{"formula": "gaseous SnF2Br", "case": "name: bromodifluorotin", "xc": "ωB97M-V//ωB97X-D3(BJ)", "Sn 5s component of the MO hosting the attached electron after geometry relaxation of the anion [%]": 33, "Br 4p component of the MO hosting the attached electron after geometry relaxation of the anion [%]": 30, "Sn 5p component of the MO hosting the attached electron after geometry relaxation of the anion [%]": 20, "F 2p component of the MO hosting the attached electron after geometry relaxation of the anion [%]": 14, "root-mean-square orbital radius r_rms of the excess electron (relaxed anion) [angstrom]": 2.1}
{"formula": "gaseous SnF2Cl", "case": "name: chlorodifluorotin", "xc": "ωB97M-V//ωB97X-D3(BJ)", "Sn 5s component of the MO hosting the attached electron after geometry relaxation of the anion [%]": 38, "Cl 3p component of the MO hosting the attached electron after geometry relaxation of the anion [%]": 22, "Sn 5p component of the MO hosting the attached electron after geometry relaxation of the anion [%]": 20, "F 2p component of the MO hosting the attached electron after geometry relaxation of the anion [%]": 17, "root-mean-square orbital radius r_rms of the excess electron (relaxed anion) [angstrom]": 2.0}
{"formula": "gaseous SnCl2(NH2)", "case": "name: amidodichlorotin", "xc": "ωB97M-V//ωB97X-D3(BJ)", "Sn 5s component of the MO hosting the attached electron after geometry relaxation of the anion [%]": 30, "Sn 5p component of the MO hosting the attached electron after geometry relaxation of the anion [%]": 28, "Cl 3p component of the MO hosting the attached electron after geometry relaxation of the anion [%]": 26, "N 2p component of the MO hosting the attached electron after geometry relaxation of the anion [%]": 10, "root-mean-square orbital radius r_rms of the excess electron (relaxed anion) [angstrom]": 2.1}
{"formula": "gaseous SnCl3I", "case": "name: trichloroiodotin", "xc": "ωB97M-V//ωB97X-D3(BJ)", "Sn 5s component of the MO hosting the attached electron after geometry relaxation of the anion [%]": 32, "I 5p component of the MO hosting the attached electron after geometry relaxation of the anion [%]": 29, "Cl 3p component of the MO hosting the attached electron after geometry relaxation of the anion [%]": 26, "Sn 5p component of the MO hosting the attached electron after geometry relaxation of the anion [%]": 8, "root-mean-square orbital radius r_rms of the excess electron (relaxed anion) [angstrom]": 2.5}
{"formula": "gaseous SnF(OH)2", "case": "name: fluorodihydroxotin", "xc": "ωB97M-V//ωB97X-D3(BJ)", "Sn 5s component of the MO hosting the attached electron after geometry relaxation of the anion [%]": 35, "O 2p component of the MO hosting the attached electron after geometry relaxation of the anion [%]": 26, "Sn 5p component of the MO hosting the attached electron after geometry relaxation of the anion [%]": 26, "F 2p component of the MO hosting the attached electron after geometry relaxation of the anion [%]": 6, "root-mean-square orbital radius r_rms of the excess electron (relaxed anion) [angstrom]": 1.9}